LAK gives AlScY₂N₄ in C2/m, #12 an effective mass of electrons of 0.30 m_e.
SCAN+rVV10 predicts that Mo₂ZrO₈ in P3̄m1, #164 (at 3 GPa) has an effective mass of electrons of 0.86 m_e.
DFT-HSE06 gives YGaAl2N4 in C2/m an effective mass of electrons of 0.45 m_e.
HSE12 gives ScNaTe₂ in R3̄m, #166 an effective mass of electrons of 0.52 m_e.
DFT-r2SCAN gives Zn₆SSe₂Te₃ in Aem2, #39 an effective mass of electrons of 0.14 m_e.
BEEF-vdW predicts that BiSc₂LiO₆ in R3, #146 (-0.75% biaxial strain in the (0001) plane) (remark: doubtful) has an effective mass of electrons of 0.80 m_e.
DFT-PBEsol predicts that Sn₂LaCsO₆ in P4/mmm, #123 (-1% uniaxial strain along [001]) has an effective mass of electrons of 0.18 m_e.
MS2 predicts that In3GaTa4O16 in C2 (on the lattice of In3GaV4O16) (remark: doubtful) has an effective mass of electrons of 1.08 m_e.
mBEEF predicts that ScBi₂S₄Cl in C2/m, #12 (at 1.5 GPa) has an effective mass of electrons of 0.30 m_e.
TASK predicts that AlGaY₂N₄ in C2/m, #12 (remark: doubtful) has an effective mass of electrons of 0.38 m_e.
r2SCAN+D3(BJ)-ATM gives C₆H₆N₄O₂ in P1̄, #2 (remark: doubtful) an effective mass of electrons of 2.71 m_e.
DFT-r2SCAN gives RhC₆N₆H₃ in P3̄1m, #162 (-1.2% biaxial strain in the (0001) plane) (remark: doubtful) an effective mass of electrons of 1.92 m_e.
r2SCAN+D3(BJ) predicts that GeH₃Cl in Cmc2₁, #36 (at 1 GPa) has an effective mass of electrons of 0.53 m_e.
rVV10 predicts that C₃₀H₁₂O₄ in P1̄, #2 (at 4 GPa) (remark: doubtful) has an effective mass of electrons of 2.18 m_e.
rev-vdW-DF2 predicts that InGa7Se7S in P3m1 (at 6 GPa) has an effective mass of electrons of 0.31 m_e.
DFT-PBEsol predicts that tetragonal VLaO₄ (+1% uniaxial strain along [100]) has an effective mass of electrons of 1.19 m_e.